First-principles data

formula & space group & case & functional & remark & result \\
\hline
ZrB2 & P6/mmm & dissolved Cd, rich limits set by the pure elements or spontaneous vacancies, ignoring other compounds & PBEsol on r²SCAN geometries & not checked against measurements; may not be converged with the cell's size; this route is in doubt & equilibrium activation energy for diffusion by the interstitial mechanism, relative to its most stable site (Zr-rich limit) 10.81 eV; equilibrium activation energy for diffusion by the interstitial mechanism, relative to its most stable site (B-rich limit) 13.02 eV \\
hexagonal GaN & - & pair made of a missing Ga atom and an In dopant on a Ga site, net spin 3 μB at charge 0 and 2 μB at charge -1 & HISS & the spin is unsure; such values missed their lab check & full width at half maximum of the emission band at 0 K for electron capture at charge 0 0.43 eV; luminescence band width at 0 K for capture of a hole by the defect with charge -1 0.41 eV \\
first transition state in the aqueous cleavage of the Si-H bond of Si(OSiH3)2(SiH3)-H (a cluster model of silicon's native oxide) by HF2⁻ & - & 3 further explicit waters, etchant at 1 mol/L, associative path; at this point: Si-F forms and H transfer & B3LYP-D4/C-PCM & - & length of the Si–H bond to the leaving group 1.472 Å; magnitude of the unstable-mode frequency 72 cm^-1; forming Si–F bond distance 2.130 Å; angle between the forming bond and the leaving-group bond 80 ° \\
clean wurtzite ZnO(10-10) & - & surface O atom (bonded to 2 Zn, and to Si of the adsorbate; 0.1 Å below the adsorbate-free surface's top heavy atom) beside the adsorbed product of the step SiCl3* → SiCl2* + Cl* (earlier: Si2Cl6 dissociates at its bond to SiCl3; SiCl3 = trichlorosilyl), coverage 0.75 per nm² & r²SCAN+rVV10 & the product may have lower forms & length of the O–Zn bond 2.01 Å; length of the O-Si bond to the adsorbed species 1.63 Å \\
O vacancy near the amorphous Al2O3/β-Ga2O3(-201) interface & - & 3.4 Å into the amorphous Al2O3 from interface 1, at a site bonded to 3 Al & HSE06 & one site in one model; a metastable level; this method missed its lab check & (+1/0) CTL referenced to the VBM of β-Ga2O3 3.63 eV; transition level below conduction band of β-Ga2O3 (+1/0) 0.57 eV; (+1/0) charge transition level above the VBM of amorphous Al2O3 2.95 eV; depth of the (+1/0) defect level below the conduction band edge of amorphous Al2O3 2.49 eV \\
adsorbed manganese cluster of 4 atoms on clean RuAl(110) & - & lowest form found, unreacted with the surface & r²SCAN+rVV10 & this method missed its lab check; a larger cell may hold a lower, longer shape; the program warned about an electronic state; the slab's magnetism may be an artefact & binding energy per atom relative to isolated adatoms (positive = bound) 0.08 eV; detachment energy of one atom to an isolated adatom -0.11 eV; average energy per atom needed to remove all atoms of the cluster from the surface to vacuum as free atoms 3.57 eV; fragmentation energy into adsorbed clusters of 2 and 2 atoms -0.16 eV \\
3C-SiC & F-43m & Co dopant on a C site, charge +2, 1 unpaired electron, Co relaxed off the site, like an interstitial beside a vacancy, no free-carrier scattering & PBEsol (partly with r²SCAN force constants) + T-matrix and Boltzmann transport & the same calculation in r2SCAN missed its lab check on dopants that give free carriers; the defect's scattering is probably a little low; leaves out scattering by the defect's spin or reorientation; may not be converged in the phonon mesh; from a small supercell, whose images affect the defect strongly; the force constants are rough; sensitive to a small gap between the defect's levels & lattice thermal conductivity at room temperature for a defect concentration of 1 × 10¹⁷ cm⁻³ 479 W/m-K; lattice component of the thermal conductivity at room temperature with 1 × 10¹⁸ defects per cm³ 449 W/m-K; lattice thermal conductivity at room temperature for a defect concentration of 1 × 10¹⁹ cm⁻³ 323 W/m-K; lattice thermal conductivity at room temperature for a defect concentration of 1 × 10²⁰ cm⁻³ 151 W/m-K \\
the reaction Al(CH3CH(CH2)CH3)(N(CH3)2)* → Al(CH3CH(CH2)CH3)* + N(CH3)2* on Al-terminated D023-ZrAl3(110) & - & - & optB88-vdW//rev-vdW-DF2 & this method puts whole depositions too far uphill & reaction energy at infinite separation of the adsorbed species 0.03 eV \\
α-In2Se3-type monolayer of AlInS2Se with S-Al-Se-In-S stacking from the bottom & - & the polar form is the one with its fourfold metal below, in a form with the polarity reversed, on its own relaxed lattice & r²SCAN & not checked against measurements & energy measured from that of the polar configuration 131.51 meV per 5-atom cell \\
amorphous indium gallium zinc oxide with an atomic ratio of In:Ga:Zn = 2:1:1 & - & Ga atom (bonded to 4 O; 3.83 Å from the defect) at interstitial H (charge -1; as H on metal; nearest metals In at 1.8 Å, In at 2.7 Å, Zn at 2.8 Å, Zn at 2.9 Å and Zn at 3.5 Å) & LAK on r²SCAN geometries & such values missed their lab check; a learned potential made the glass; usually not the lowest form at this charge; the sign means little, as η is near 1 & ⁷¹Ga quadrupole coupling constant (C_Q) 17.0 MHz \\
silicon adatom on a single layer of WSi2N4 in vacuum, with no substrate & - & - & dielectric-dependent range-separated hybrid r²SCAN & - & preferred charge state when the Fermi level lies at the middle of the band gap 0.00 e; maximum stable charge state 1 e; q_min (stable charge states) -1 e \\
Al2Sc & Fd-3m & free-standing 1.83 nm thick (100) film, 19 atomic layers, both faces Al-terminated, 300 K, current along the less conductive in-plane <110> axis, by projection on atomic spheres & r²SCAN & - & G_layer/G_total (ballistic, layer 19 from the top, Al) 2.1 % \\
rhombohedral BaTiO3 & R3m & Ru on Ti's site & HSE06 & - & r_min(Ru–O), charge state q = -2 2.11 Å; displacement of Ru from the lattice site in charge state -2 0.17 Å \\
polar Pca2_1 ZrO2(001) slab between the (110) faces of two molybdenum electrodes shorted together & - & 8 cation planes thick, bcc Mo strained to fit the film, abrupt single-domain model, polarization counted from cubic fluorite, polarized from bottom to top, with one O moved from the film's outermost layer into the electrode at the top interface, one per 80 Å², neutral cell & r²SCAN+rVV10 & not checked against measurements & ΔN_e (Bader, defect to bottom electrode's own atoms) -0.04; defect-to-top-electrode electron transfer (Bader, electrode atoms only) -0.15; q_Bader of the moved O -1.15 e; depth of the moved O beyond the electrode's interfacial metal plane 1.04 Å \\
AlN(0001) with 3/4 ML of F (1 ML = one per top-layer Al atom) & - & surface Al atom (bonded to 3 N and F; 1.8 Å below the adsorbate-free surface's top heavy atom; Al-N 1.86 to 1.93 Å, Al-F 1.90 Å) beside intact adsorbed AlCl3, coverage 1.00 per nm² & PBEsol ΔSCF on r²SCAN+rVV10 geometries & its lab check passed, but had no case like this; the slab has an unscreened polarization field; partly dissociated, with a bond stretched by over 18%; the slab's own field lowers the top's lines by roughly 0.55 eV against the substrate's; its calibration, in a metal, may not carry over; at best metastable, as a reacted form is lower; a bond of the surface opens & Al 2p3/2 binding energy (referenced to the vacuum level of the adsorbate-free surface, calibrated to one measured line) 80.67 eV \\
amorphous indium gallium zinc oxide with an atomic ratio of In:Ga:Zn = 4:2:3 & - & In atom (neighbours O at 2.11, 2.13, 2.14, 2.15 and 2.18 Å; nearest metal Zn at 3.11 Å; 7.48 Å from the defect) at an O vacancy holding one H (charge 0; as H on metal; the missing O was bonded to 2 In and 1 Zn; nearest metals Zn at 1.8 Å, In at 1.8 Å, In at 3.3 Å, Ga at 3.5 Å and In at 3.5 Å) & HSE06 on r²SCAN geometries & a learned potential made the glass; it may ionize in a larger cell; this form is never the stable one in HSE06 & l = 0 component of the spin population in the atom's PAW augmentation sphere 0.003 electrons; p component of the local spin magnetization in the PAW sphere 0.002 electrons; l = 2 spin population in the atom's PAW augmentation sphere 0.000 electrons \\
aqueous Ge–Si oxidation reaction between H2O2 and the GeH2(SiH3)–SiH3 molecular cluster model of SiGe & - & 4 further explicit waters, etchant at 1 mol/L, multistep oxidation & B3LYP-D4/C-PCM & this method missed its lab check; ωB97M-V's barriers for Ge and SiGe are far above those from measured etch rates & free energy rise between the two structures that determine the ωB97M-V barrier (25 °C) 123.1 kJ mol⁻¹ \\
amorphous indium gallium zinc oxide with an atomic ratio of In:Ga:Zn = 1:4:1 & - & Ga atom (neighbours O at 1.82, 1.83, 1.85 and 1.86 Å; nearest metal Ga at 3.05 Å), defect-free, quenched sample 3 & LAK ΔSCF on r²SCAN geometries & not checked against measurements; a learned potential made the glass & Ga 2p BE shift vs. mean Ga BE of the defect-free film -0.12 eV \\
Ti2N & P42/mnm & vacancy-mediated Na diffusion, on Ti's site, paired with a vacancy of Ti & r²SCAN & this method missed its lab check & Q at fixed vacancy concentration 2.05 eV \\
amorphous In-Ga-Zn oxide (In:Ga:Zn = 3:1:1) & - & O atom (bonded to 2 In and 2 Ga; 3.63 Å from the defect) at interstitial H (charge -1; as H on metal; nearest metals In at 1.8 Å, In at 2.0 Å, Ga at 3.2 Å, Zn at 3.3 Å and Ga at 3.5 Å) & r²SCAN & not checked against measurements; a learned potential made the glass; usually not the lowest form at this charge; without the cell's charged background, about 0.2 eV higher per unit of positive charge; with the core hole its sign may differ & O 1s binding energy shift in the initial-state approximation, relative to the O mean in the pristine film 0.94 eV; initial-state chemical shift of the O 1s XPS binding energy from the same atom's defect-free value -0.01 eV \\
SiH2Cl2 on Co/Si-terminated CoSi(100) with preadsorbed acac (2.6 nm⁻²) & - & 1.56 nm² cell, acac: acetylacetonate & optB88-vdW//rev-vdW-DF2 & the same calculation in rev-vdW-DF2 missed its lab check on clean surfaces; it may split as it lands & binding energy to the surface (negative if bound) -0.66 eV \\
gaseous BH2(NiPr2) & - & name: (diisopropylamino)borane & G0W0@ωB97X-D3(BJ)//ωB97X-D3(BJ) & not checked against measurements & binding energy of occupied level 15 counted down from the HOMO, degenerate levels counted once 20.1 eV; binding energy of occupied level 16 counted down from the HOMO, degenerate levels counted once 22.5 eV; binding energy of occupied level 17 counted down from the HOMO, degenerate levels counted once 23.7 eV; binding energy of occupied level 18 counted down from the HOMO, degenerate levels counted once 25.1 eV; binding energy of occupied level 19 counted down from the HOMO, degenerate levels counted once 28.2 eV \\
monolayer GaSe-type AlSe on a polar monolayer of CuInP2Se6 & - & √3×√3 on 1×1 cells, rotated by 30°, the polar layer strained to fit, the polar layer's dipole towards GaSe-type AlSe, which lies on its side with the Cu & r²SCAN+rVV10 & not checked against measurements & interlayer cohesive energy 15.63 meV/Å²; vertical distance between the nearest atomic planes of adjacent layers 3.330 Å; electrostatic potential step ΔV (upper minus lower vacuum) 0.376 V; electron transfer from the polar layer to GaSe-type AlSe 0.14 ×10¹² cm⁻² \\
aqueous-phase scission of the Si-C linkage by HF with H3O⁺ in the Si(OH)2F-CH3 cluster representing a low-κ organosilicate dielectric & - & 3 further explicit waters, etchant at 1 mol/L, its parts already together, associative path & LC-ωPBE-D3(BJ)/SMD//B3LYP-D4 & this method missed its lab check & ΔG‡ at 25 °C (maximum rise in G from the reactants or any prior minimum) 154.4 kJ mol⁻¹; log10 of the pseudo-first-order Eyring rate constant per bond in s⁻¹ at 25 °C and 1 mol/L preassociated etchant -14.2 \\
bare (111)-oriented rhodium surface & - & surface Rh atom (bonded to 9 Rh, and to Cl of the adsorbate; level with the adsorbate-free surface's top heavy atom; one of 3 alike) beside intact adsorbed SiHCl3, coverage 1.01 per nm² & PBEsol ΔSCF on r²SCAN+rVV10 geometries & its lab check passed, but had no case like this; at best metastable, as a reacted form is lower & Rh 3d5/2 core-level binding energy relative to E_F (calibrated against one experimental peak) 306.78 eV; ΔE_B(Rh 3d5/2) relative to the substrate line -0.44 eV \\
amorphous gallium-zinc oxide (1:1 Ga:Zn) & - & Ga atom (bonded to 4 O; 3.28 Å from the defect) at interstitial H (charge -1; as H on metal; nearest metals Zn at 1.6 Å, Zn at 1.8 Å, Ga at 2.9 Å, Zn at 3.2 Å and Zn at 3.3 Å) & LAK on r²SCAN geometries & such values missed their lab check; a learned potential made the glass; usually not the lowest form at this charge; the sign means little, as η is near 1 & ⁷¹Ga quadrupole coupling constant (C_Q) 14.0 MHz \\
Al8SbAs7 & F-43m & I dopant on a Sb site, an ordered alloy & r²SCAN with HSE06 band edges & a further charge may be stable & most positive stable charge state 2 e; q_min (lowest stable charge state) 0.00 e \\
amorphous Ga-Zn oxide (Ga:Zn = 2:1) & - & O atom (bonded to 1 Ga and 3 Zn; 3.91 Å from the defect) at interstitial H (charge +1; as a hydroxyl; nearest metals Zn at 2.3 Å, Ga at 2.4 Å, Zn at 2.5 Å, Ga at 2.7 Å and Ga at 3.2 Å) & HSE06 on r²SCAN geometries & such values missed their lab check; a learned potential made the glass; includes a lasting rearrangement of the glass & ¹⁷O C_Q 1.77 MHz \\
amorphous indium-zinc oxide (1:1 In:Zn) & - & In atom (bonded to 5 O; to 6 O without the defect; 2.46 Å from the defect) at an O vacancy with one H 4.6 Å away (charge -1; as H on metal; the missing O was bonded to 3 In and 1 Zn; the metals nearest to the vacant site are In at 1.7 Å, In at 2.3 Å, In at 2.5 Å, In at 2.5 Å and Zn at 3.5 Å) & r²SCAN & not checked against measurements; a learned potential made the glass; it may ionize in a larger cell; metals trap two of the electrons, and in HSE06 such forms are almost never as stable as charge +1; without the cell's charged background, about 0.2 eV higher per unit of positive charge; with the core hole its sign may differ & In 1s binding energy shift in the initial-state approximation, relative to the In mean in the pristine film 0.12 eV; initial-state chemical shift of the In 1s XPS binding energy from the same atom's defect-free value 0.25 eV \\
alpha-quartz SiO2 & P3221 & Ge on Si's site next to interstitial Cu, charge 0, spin 1/2, about C1 symmetry, nucleus: Cu with 2 O at 1.93 to 1.98 Å and 1 Ge at 2.33 Å, part of the defect and with the most spin & r²SCAN on HSE06 geometries & this charge is never the stable one & ∫(ρ↑ − ρ↓) dV over the atom's Voronoi cell 0.314 electrons \\
ring cleavage of surface-bound cyclo[C(O)CCCHCHCH] to give the open-chain species CCCHCHCHCO* on Ir(100) & - & - & rev-vdW-DF2 & not checked against measurements & reaction energy at infinite separation of the adsorbed species -0.73 eV \\
one H2O molecule on a free-standing h-BN sheet one atomic layer thick with a hole made by removing 16 atoms in four pyrene-fused rings, its 10 edge atoms each bearing a single H & - & the relaxed defect's two sides differ, and one is called the upper, in its physisorption well on the upper side & r²SCAN+rVV10 & - & height of its centre of mass above the sheet's mid-plane 0.10 Å; in-plane distance from the molecule's centre of mass to the defect centre 1.13 Å; acute angle between the line from the molecule's O to the mean of its H and the sheet's normal 67 degrees; q_Bader(molecule) 0.01 e; d_min(O_mol–H_sheet) 2.45 Å; longest O–H bond in the molecule 0.966 Å \\